Simulation summary

Compound; Space group; Case; Theory; Result
Ga2InAsSb2; P3m1; (11-20) surface, 8.6 Å film; DFT-PBEsol; "mean distance to the nearest neighbour 2.585 Å; distance between the film's outermost nuclei 7.682 Å; shortest distance between two atoms 2.451 Å"
FeNiCu; P3m1; (11-20) slab, 3.7 Å film; DFT-PBEsol; "mean distance to the nearest neighbour 2.364 Å; distance between the film's outermost nuclei 2.423 Å; shortest distance between two atoms 2.262 Å"
FeSb; P63/mmc; (10-10) surface, 13.7 Å film; DFT-PBEsol; "mean distance to the nearest neighbour 2.511 Å; distance between the film's outermost nuclei 12.47 Å; shortest distance between two atoms 2.427 Å"
MgTaNbO6; P42nm; (100) slab, 9.5 Å film; DFT-PBE; "mean distance to the nearest neighbour 1.922 Å; distance between the film's outermost nuclei 9.319 Å; shortest distance between two atoms 1.796 Å"
In; Im-3m; (111) slab, 7.7 Å film; DFT-PBE; "mean distance to the nearest neighbour 3.170 Å; distance between the film's outermost nuclei 6.338 Å; shortest distance between two atoms 3.169 Å"
SnSiO4; Pmn21; (100) surface, 5.9 Å film; DFT-PBEsol; "mean distance to the nearest neighbour 1.769 Å; distance between the film's outermost nuclei 5.979 Å; shortest distance between two atoms 1.639 Å"
YZrPt2; Amm2; (010) surface, 7.0 Å film; DFT-PBEsol; "mean distance to the nearest neighbour 2.718 Å; distance between the film's outermost nuclei 5.413 Å; shortest distance between two atoms 2.654 Å"
Y2AlSnSi2; C2/m; (010) surface, 4.2 Å film; DFT-PBEsol; "mean distance to the nearest neighbour 2.665 Å; distance between the film's outermost nuclei 2.884 Å; shortest distance between two atoms 2.490 Å"
δ2-MoN; -; (10-10) slab, 10.0 Å film; DFT-PBEsol; "mean distance to the nearest neighbour 2.110 Å; distance between the film's outermost nuclei 8.790 Å; shortest distance between two atoms 2.088 Å"
Mo3Nb2VS12; -; atomically thin sheet; DFT-PBE; "mean distance to the nearest neighbour 2.403 Å; height between the outermost atoms 3.136 Å; lattice constant a 6.508 Å; lattice constant b 8.607 Å; mean distance from V to its 6 nearest neighbours 2.372 Å; mean distance from Nb to its 6 nearest neighbours 2.461 Å"
MgZn3S3Se; R3m; (11-20) slab, 3.9 Å film; DFT-PBE; "mean distance to the nearest neighbour 2.300 Å; distance between the film's outermost nuclei 2.440 Å; shortest distance between two atoms 2.264 Å"
Hf3P2; Pnma; (010) surface, 5.3 Å film; DFT-PBEsol; "mean distance to the nearest neighbour 2.570 Å; distance between the film's outermost nuclei 3.890 Å; shortest distance between two atoms 2.550 Å"
Ta3CN2; Amm2; (010) surface, 13.8 Å film; DFT-PBE; "mean distance to the nearest neighbour 2.069 Å; distance between the film's outermost nuclei 12.88 Å; shortest distance between two atoms 1.980 Å"
Al5P3As2; R3m; (11-20) surface, 5.9 Å film; DFT-PBEsol; "mean distance to the nearest neighbour 2.373 Å; distance between the film's outermost nuclei 4.520 Å; shortest distance between two atoms 2.323 Å"
V2PAsS6; Cm; atomically thin sheet, 1 layer; PBE+D3(BJ); "mean distance to the nearest neighbour 2.228 Å; height between the outermost atoms 3.159 Å; lattice constant a 5.987 Å; lattice constant b 10.68 Å"
Zn2SiO4 phase II; -; (110) slab, 9.9 Å film; DFT-PBEsol; "mean distance to the nearest neighbour 1.708 Å; distance between the film's outermost nuclei 9.514 Å; shortest distance between two atoms 1.594 Å"
rock-salt LaAs; -; (001) slab, 6.1 Å film; DFT-PBEsol; "mean distance to the nearest neighbour 2.945 Å; distance between the film's outermost nuclei 2.981 Å; shortest distance between two atoms 2.945 Å"
Li2ScAg2; C2/m; (110) slab, 3.5 Å film; DFT-PBEsol; "mean distance to the nearest neighbour 2.629 Å; distance between the film's outermost nuclei 3.930 Å; shortest distance between two atoms 2.574 Å"
Sc2Ni2In; P4/mbm; (100) slab, 3.5 Å film; DFT-PBEsol; "mean distance to the nearest neighbour 2.462 Å; distance between the film's outermost nuclei 2.366 Å; shortest distance between two atoms 2.440 Å"
Ni2In3; P-3m1; (0001) slab, 16.1 Å film; DFT-PBE; "mean distance to the nearest neighbour 2.667 Å; distance between the film's outermost nuclei 14.55 Å; shortest distance between two atoms 2.641 Å"
Ba2N; R-3m; (11-20) slab, 7.9 Å film; DFT-PBEsol; "mean distance to the nearest neighbour 2.500 Å; distance between the film's outermost nuclei 6.362 Å; shortest distance between two atoms 2.485 Å"
Sn2BiSb3Te8; Pm; atomically thin sheet, 2 layers; rev-vdW-DF2; "mean distance to the nearest neighbour 3.071 Å; height between the outermost atoms 25.10 Å; mean spacing of the layers 13.91 Å"
MoSi; P213; (001) slab, 7.3 Å film; DFT-PBEsol; "mean distance to the nearest neighbour 2.497 Å; distance between the film's outermost nuclei 5.611 Å; shortest distance between two atoms 2.461 Å"
TiNbGe2Si2; C2; (100) surface, 4.3 Å film; DFT-PBE; "mean distance to the nearest neighbour 2.580 Å; distance between the film's outermost nuclei 3.201 Å; shortest distance between two atoms 2.552 Å"